PBEsol run on Al2NP in R-3m, (11-20) surface, slab thickness = 4.7 Å finished: average DOS within approximately ±0.2 eV of the Fermi level = 0.299 states/eV per atom
PBEsol run on SnTiSe4 in C2/m, 2D sheet, 1-layer slab finished: average DOS within approximately ±0.2 eV of the Fermi level = 0.212 states/eV per atom
PBEsol run on NiW2 in I4/mmm, (001) surface, slab thickness = 8.3 Å finished: average DOS within approximately ±0.2 eV of the Fermi level = 1.060 states/eV per atom
PBEsol run on CdSrSi3 in I4mm finished: average DOS within approximately ±0.2 eV of the Fermi level = 0.308 states/eV per atom
WC run on MoP2 in Cmc2_1, (010) surface, slab thickness = 16.8 Å finished: average DOS within approximately ±0.2 eV of the Fermi level = 0.243 states/eV per atom
LDA run on Sn2Nb in Fddd, (010) surface, slab thickness = 5.0 Å finished: average DOS within approximately ±0.2 eV of the Fermi level = 0.707 states/eV per atom
WC run on Mo2Ta in Cmcm finished: average DOS within approximately ±0.2 eV of the Fermi level = 0.453 states/eV per atom
PBE run on NiAs-type PdSb, (10-10) surface, slab thickness = 3.5 Å finished: average DOS within approximately ±0.2 eV of the Fermi level = 0.793 states/eV per atom
r2SCAN run on BiPbTi2O6 in R3, 2D sheet, 1-layer slab finished: average DOS within approximately ±0.2 eV of the Fermi level = 0.710 states/eV per atom
PBEsol run on ferrite (Fe), (001) surface, slab thickness = 5.7 Å finished: average DOS within approximately ±0.2 eV of the Fermi level = 1.352 states/eV per atom, spin polarisation near the Fermi level = -70.38 %, maximum spin magnetic moment on a single atom = 3.106 Bohr magnetons
vdW-DF-cx run on Co in Fm-3m, (001) surface, 12.1 Å film finished: average DOS within approximately ±0.2 eV of the Fermi level = 1.183 states/eV per atom, spin polarisation near the Fermi level = -73.20 %, maximum spin magnetic moment on a single atom = 1.815 Bohr magnetons
PBE run on MoTi, (010) slab, ~12 Å slab cut parallel to the {110} planes of the cubic parent structure finished: average DOS within approximately ±0.2 eV of the Fermi level = 1.234 states/eV per atom